First-principles data

Formula  Space group  Method  Remark  Formation energy [eV per atom]
NiGe (nickel germanide)  F-43m, cubic  DFT (PBEsol)  -  0.31
CaTi2S4  I41/amd  DFT (PBEsol)  -  -1.54
ordered Ga0.25In0.75P0.25Sb0.5As0.25  Pm, monoclinic  DFT (PBEsol)  -  -0.13
AlBNAs  P-6m2, hexagonal  PBE+D3(BJ)  -  -0.12
InBP2  P3m1, trigonal  DFT (LDA)  doubtful: it includes the strain energy of another functional's geometry  0.14
Ba4MgZr5O15  Cmmm  MACE-MPA-0 (machine-learned potential)  -  -3.22
Ti4Pt3PdSi8  Pm, monoclinic  BLYP  doubtful: it includes the strain energy of another functional's geometry  -0.31
ordered Si0.5Sn0.5  P63/mmc, hexagonal  DFT (PBEsol)  -  0.32
YSc2In2N5  R3m, rhombohedral  PET-MAD-S 1.6 (machine-learned potential)  -  -1.25
Li4InGe  P-6m2, hexagonal  PET-OMat-S (machine-learned potential)  -  -0.26
ordered Sn1.5Ge0.5C  P3m1, trigonal  PET-OMat-S (machine-learned potential)  -  0.72
ordered In0.5Ga0.5AlO3  Pm, monoclinic  DFT (PBEsol)  -  -2.37